First-principles data

Ti6Mn5In in Immm, #71 by r2SCAN -> Ti 3d projected DOS at the Fermi level (states/eV per Ti atom) 0.92, Mn 3d projected DOS at the Fermi level (states/eV per Mn atom) 0.77, In 5s projected DOS at the Fermi level (states/eV per In atom) 0.037, In 5p projected DOS at the Fermi level (states/eV per In atom) 0.40
Y6Ge2SiSe3 in C2/m by r2SCAN+rVV10 -> Y 4d projected DOS at the Fermi level (states/eV per Y atom) 0.16, Ge 4s projected DOS at the Fermi level (states/eV per Ge atom) 0.00, Ge 4p projected DOS at the Fermi level (states/eV per Ge atom) 0.20, Si 3p projected DOS at the Fermi level (states/eV per Si atom) 0.19, Se 4p projected DOS at the Fermi level (states/eV per Se atom) 0.043
TaAlB in Cmcm, #63 by r2SCAN -> Ta 5d projected DOS at the Fermi level (states/eV per Ta atom) 0.68, Al 3p projected DOS at the Fermi level (states/eV per Al atom) 0.15, B 2p projected DOS at the Fermi level (states/eV per B atom) 0.074
Ti6Co2N in P21/c, #14 by r2SCAN -> Ti 3d projected DOS at the Fermi level (states/eV per Ti atom) 0.79, Co 3d projected DOS at the Fermi level (states/eV per Co atom) 0.53, N 2p projected DOS at the Fermi level (states/eV per N atom) 0.044
Au6SnBi in Pmm2, #25 by r2SCAN -> Au 5d projected DOS at the Fermi level (states/eV per Au atom) 0.082, Sn 5s projected DOS at the Fermi level (states/eV per Sn atom) 0.10, Sn 5p projected DOS at the Fermi level (states/eV per Sn atom) 0.38, Bi 6s projected DOS at the Fermi level (states/eV per Bi atom) 0.025, Bi 6p projected DOS at the Fermi level (states/eV per Bi atom) 0.55
CrFe2AlC in P4/mmm, #123 by r2SCAN -> Cr 3d projected DOS at the Fermi level (states/eV per Cr atom) 0.85, Fe 3d projected DOS at the Fermi level (states/eV per Fe atom) 0.68, Al 3p projected DOS at the Fermi level (states/eV per Al atom) 0.076, C 2p projected DOS at the Fermi level (states/eV per C atom) 0.047
ZrAuZn in P63/mmc by r2SCAN -> Zr 4d projected DOS at the Fermi level (states/eV per Zr atom) 0.86, Au 5d projected DOS at the Fermi level (states/eV per Au atom) 0.078, Zn 3d projected DOS at the Fermi level (states/eV per Zn atom) 0.010
Y2Ta4Al3N3 in C2/c, #15 by r2SCAN -> Y 4d projected DOS at the Fermi level (states/eV per Y atom) 0.47, Ta 5d projected DOS at the Fermi level (states/eV per Ta atom) 0.73, Al 3p projected DOS at the Fermi level (states/eV per Al atom) 0.15, N 2p projected DOS at the Fermi level (states/eV per N atom) 0.11
W2Rh3Pt3 in Pm, #6 by r2SCAN -> W 5d projected DOS at the Fermi level (states/eV per W atom) 1.12, Rh 4d projected DOS at the Fermi level (states/eV per Rh atom) 1.05, Pt 5d projected DOS at the Fermi level (states/eV per Pt atom) 0.58
Ca2NiGa3 in Cm by r2SCAN -> Ca 3d projected DOS at the Fermi level (states/eV per Ca atom) 0.29, Ni 3d projected DOS at the Fermi level (states/eV per Ni atom) 0.45, Ga 4s projected DOS at the Fermi level (states/eV per Ga atom) 0.036, Ga 4p projected DOS at the Fermi level (states/eV per Ga atom) 0.31
Ti2NbCu in P4/mmm by r2SCAN -> Ti 3d projected DOS at the Fermi level (states/eV per Ti atom) 1.24, Nb 4d projected DOS at the Fermi level (states/eV per Nb atom) 0.88, Cu 3d projected DOS at the Fermi level (states/eV per Cu atom) 0.18
Hf4Ru3Ir in I4/mmm, #139 by r2SCAN -> Hf 5d projected DOS at the Fermi level (states/eV per Hf atom) 0.31, Ru 4d projected DOS at the Fermi level (states/eV per Ru atom) 0.44, Ir 5d projected DOS at the Fermi level (states/eV per Ir atom) 0.48
ZnGa5Al6 in C2/m by r2SCAN -> Zn 3d projected DOS at the Fermi level (states/eV per Zn atom) 0.016, Ga 4s projected DOS at the Fermi level (states/eV per Ga atom) 0.12, Ga 4p projected DOS at the Fermi level (states/eV per Ga atom) 0.23, Al 3p projected DOS at the Fermi level (states/eV per Al atom) 0.22
GdNiGe3 in Cmmm, #65 by r2SCAN -> Gd 5d projected DOS at the Fermi level (states/eV per Gd atom) 0.36, Gd 4f projected DOS at the Fermi level (states/eV per Gd atom) 0.033, Ni 3d projected DOS at the Fermi level (states/eV per Ni atom) 0.27, Ge 4s projected DOS at the Fermi level (states/eV per Ge atom) 0.020, Ge 4p projected DOS at the Fermi level (states/eV per Ge atom) 0.14
CaLa3Cu4 in P4/mmm, #123 by r2SCAN -> Ca 3d projected DOS at the Fermi level (states/eV per Ca atom) 0.53, La 5d projected DOS at the Fermi level (states/eV per La atom) 1.05, La 4f projected DOS at the Fermi level (states/eV per La atom) 0.14, Cu 3d projected DOS at the Fermi level (states/eV per Cu atom) 0.11
Ti3MnPd2Al3 in P-62m, #189 by r2SCAN -> Ti 3d projected DOS at the Fermi level (states/eV per Ti atom) 1.10, Mn 3d projected DOS at the Fermi level (states/eV per Mn atom) 0.24, Pd 4d projected DOS at the Fermi level (states/eV per Pd atom) 0.31, Al 3p projected DOS at the Fermi level (states/eV per Al atom) 0.34
Li2MnTiSe4 in P2/m, #10 by r2SCAN -> Mn 3d projected DOS at the Fermi level (states/eV per Mn atom) 0.18, Ti 3d projected DOS at the Fermi level (states/eV per Ti atom) 0.40, Se 4p projected DOS at the Fermi level (states/eV per Se atom) 0.15
Sc4PdC2 in Cmcm, #63 by r2SCAN -> Sc 3d projected DOS at the Fermi level (states/eV per Sc atom) 0.74, Pd 4d projected DOS at the Fermi level (states/eV per Pd atom) 0.11, C 2p projected DOS at the Fermi level (states/eV per C atom) 0.17
TaNiZn in Pmma, #51 by r2SCAN -> Ta 5d projected DOS at the Fermi level (states/eV per Ta atom) 0.73, Ni 3d projected DOS at the Fermi level (states/eV per Ni atom) 0.31, Zn 3d projected DOS at the Fermi level (states/eV per Zn atom) 0.013
LaScAgGa in F-43m by r2SCAN -> La 5d projected DOS at the Fermi level (states/eV per La atom) 1.06, La 4f projected DOS at the Fermi level (states/eV per La atom) 0.076, Sc 3d projected DOS at the Fermi level (states/eV per Sc atom) 1.36, Ag 4d projected DOS at the Fermi level (states/eV per Ag atom) 0.096, Ga 4s projected DOS at the Fermi level (states/eV per Ga atom) 0.019, Ga 4p projected DOS at the Fermi level (states/eV per Ga atom) 0.17
Y2ScRh3 in Cmmm by r2SCAN -> Y 4d projected DOS at the Fermi level (states/eV per Y atom) 0.27, Sc 3d projected DOS at the Fermi level (states/eV per Sc atom) 0.29, Rh 4d projected DOS at the Fermi level (states/eV per Rh atom) 0.35
LaCuIn4 in Cmcm, #63 by r2SCAN -> La 5d projected DOS at the Fermi level (states/eV per La atom) 0.49, La 4f projected DOS at the Fermi level (states/eV per La atom) 0.12, Cu 3d projected DOS at the Fermi level (states/eV per Cu atom) 0.073, In 5s projected DOS at the Fermi level (states/eV per In atom) 0.080, In 5p projected DOS at the Fermi level (states/eV per In atom) 0.21
LiSr2RuO6 in P21/c, #14 by r2SCAN -> Sr 4d projected DOS at the Fermi level (states/eV per Sr atom) 0.073, Ru 4d projected DOS at the Fermi level (states/eV per Ru atom) 1.46, O 2p projected DOS at the Fermi level (states/eV per O atom) 0.33
D022 VNi3 in I4/mmm by r2SCAN -> V 3d projected DOS at the Fermi level (states/eV per V atom) 0.91, Ni 3d projected DOS at the Fermi level (states/eV per Ni atom) 0.35
TiIrCuZn in I-4m2, #119 by r2SCAN -> Ti 3d projected DOS at the Fermi level (states/eV per Ti atom) 0.78, Ir 5d projected DOS at the Fermi level (states/eV per Ir atom) 0.29, Cu 3d projected DOS at the Fermi level (states/eV per Cu atom) 0.16, Zn 3d projected DOS at the Fermi level (states/eV per Zn atom) 0.012
La2MgRh3Ge4 in P-4m2, #115 by r2SCAN -> La 5d projected DOS at the Fermi level (states/eV per La atom) 0.67, La 4f projected DOS at the Fermi level (states/eV per La atom) 0.091, Rh 4d projected DOS at the Fermi level (states/eV per Rh atom) 0.67, Ge 4s projected DOS at the Fermi level (states/eV per Ge atom) 0.026, Ge 4p projected DOS at the Fermi level (states/eV per Ge atom) 0.49
V2Rh9Al in P4/mmm by r2SCAN -> V 3d projected DOS at the Fermi level (states/eV per V atom) 0.63, Rh 4d projected DOS at the Fermi level (states/eV per Rh atom) 0.58, Al 3p projected DOS at the Fermi level (states/eV per Al atom) 0.15
MgZrPt in Pnma, #62 by r2SCAN -> Zr 4d projected DOS at the Fermi level (states/eV per Zr atom) 1.21, Pt 5d projected DOS at the Fermi level (states/eV per Pt atom) 0.20
Mg3Pd12In in P4/mmm by r2SCAN -> Pd 4d projected DOS at the Fermi level (states/eV per Pd atom) 0.93, In 5s projected DOS at the Fermi level (states/eV per In atom) 0.21, In 5p projected DOS at the Fermi level (states/eV per In atom) 0.17
W3Fe in Cmmm by r2SCAN -> W 5d projected DOS at the Fermi level (states/eV per W atom) 0.42, Fe 3d projected DOS at the Fermi level (states/eV per Fe atom) 0.41
CrPt12In3 in P4/mmm, #123 by r2SCAN -> Cr 3d projected DOS at the Fermi level (states/eV per Cr atom) 1.31, Pt 5d projected DOS at the Fermi level (states/eV per Pt atom) 0.86, In 5s projected DOS at the Fermi level (states/eV per In atom) 0.084, In 5p projected DOS at the Fermi level (states/eV per In atom) 0.084
Y2Co2Zn3 in C2/m, #12 by r2SCAN -> Y 4d projected DOS at the Fermi level (states/eV per Y atom) 0.56, Co 3d projected DOS at the Fermi level (states/eV per Co atom) 0.59, Zn 3d projected DOS at the Fermi level (states/eV per Zn atom) 0.007